We ran AM05 on PtMnF6 (No. 148) (+3% uniaxial strain along [11-20]) and found that its largest spin moment on one atom is 4.451 μB.
We ran HSE on cubic MnZrF6 (Fm-3m) (+0.5% biaxial strain in the (001) plane) and found that its largest spin moment on one atom is 4.485 μB, its energy relative to the unstrained cell is 0.491 meV/atom and its mean in-plane stress, positive in tension is 0.880 GPa.
We ran PBEsol+SOC on VCdBr4 (C2/m) and found that its largest spin moment on one atom is 2.599 μB and its largest orbital moment on one atom, in size is 0.014 μB.
When MnCaF6 (No. 166) is calculated with HSE, the largest spin moment on one atom is 2.647 μB.
When hexagonal Gd2O3 (No. 164) (-2.4% biaxial strain in the (10-10) plane) is calculated with r²SCAN, the largest spin moment on one atom is 6.905 μB, the energy relative to the unstrained cell is 7.396 meV/atom and the mean in-plane stress, positive in tension is -3.529 GPa.
We ran HSE on FeK2GeTe4 (No. 121) (-0.5% uniaxial strain along [001]) (remark: doubtful: the cell isn't fully relaxed) and found that its largest spin moment on one atom is 3.574 μB, its energy relative to the unstrained cell is -0.054 meV/atom and its uniaxial stress, positive in tension is -0.190 GPa.
We ran HSE on NiLuF6 (No. 148) and found that its largest spin moment on one atom is 0.880 μB.
We ran LDA on CoKO2 (No. 129) (remark: not the ground state) and found that its largest spin moment on one atom is 2.831 μB.
When VSrF6 (No. 166) (-1% biaxial strain in the (11-20) plane) is calculated with revTPSS, the largest spin moment on one atom is 0.920 μB.
We ran LDA+U on CuGdO2 (No. 194) and found that its largest spin moment on one atom is 6.853 μB.
When V6CoSe2 (P-62m) (on the lattice of Ti6CoSe2) is calculated with r²SCAN (remark: doubtful: two programs disagree under PBEsol), the largest spin moment on one atom is 1.922 μB.
We ran PBEsol+SOC on Ga3AlFe2 (No. 5) and found that its largest spin moment on one atom is 1.172 μB and its largest orbital moment on one atom, in size is 0.037 μB.